Computed values

[r²SCAN] amorphous Ga-Zn oxide (Ga:Zn = 1:1), Zn atom (bonded to 4 O; 2.44 Å from the defect) at interstitial H (charge +1; as a hydroxyl; nearest metals Zn at 2.3 Å, Zn at 2.4 Å, Zn at 2.4 Å, Zn at 2.6 Å and Ga at 3.6 Å) (remark: not checked against measurements; a learned potential made the glass; without the cell's charged background, about 0.2 eV higher per unit of positive charge; with the core hole its sign may differ): initial-state Zn 1s binding-energy shift (relative to its element's mean in the defect-free film) = 0.03 eV, initial-state Zn 1s binding-energy shift (relative to the same atom without the defect) = 0.14 eV
[PBEsol ΔSCF on r²SCAN+rVV10 geometries] OH/H-terminated Si(100)-(2×1) (one of each per dimer, all OH on the same side of the dimer row), N atom (in C6H18N3Sn; bonded to 2 C and Sn; one of 3 alike) of the adsorbed product of the step O-H* + Sn(NMe2)4 → O-Sn(NMe2)3* + HNMe2, coverage 0.85 per nm² (remark: its lab check passed, but had no case like this; the surface is metastable, as it has a lower form; the product may have lower forms): core-level N 1s binding energy (from the vacuum level of the adsorbate-free surface, calibrated to one measured line) = 403.37 eV